1. Sr₂ZnGa (space group R3m, #160): PET-OMat-S (machine-learned potential) polycrystalline shear modulus in the Voigt-Reuss-Hill approximation 10.16 GPa, aggregate Young's modulus Y (VRH) 26.02 GPa, elastic stiffness c11 46.91 GPa, elastic stiffness c12 12.06 GPa, elastic stiffness c13 9.99 GPa, elastic stiffness c33 26.74 GPa